Simulation summary

At the PBEsol on HSE06 geometries level, interstitial Ti in wurtzite GaN (P63mc) (charge +3, spin 1/2, about Cs symmetry, nucleus: Ga with 4 N at 1.84 to 2.04 Å and 1 Ti at 2.51 Å, 2.51 Å from the atom with the most spin, mean of 2 alike) shows a ⁶⁹Ga quadrupolar coupling constant CQ of -49.6 MHz and a ∫(ρ↑ − ρ↓) dV over the atom's Voronoi cell of 0.008 electrons.